silicon carbide [P63mc], Cr substituting for Si at the 90° Si-core basal Shockley partial, 4H polytype, Burgers vector 1/3⟨1-100⟩, line along ⟨11-20⟩, glide plane (0001), core structure: glide set, with the single-period reconstruction, one defect per 12.3 Å of line by DFT-r2SCAN (remark: this method missed its lab check in Si) => binding energy to the dislocation in charge state 0 (positive = attractive) 0.99 eV, binding energy to the dislocation in charge state +1 (positive = attractive) 1.87 eV, binding energy to the dislocation in charge state -1 (positive = attractive) 1.66 eV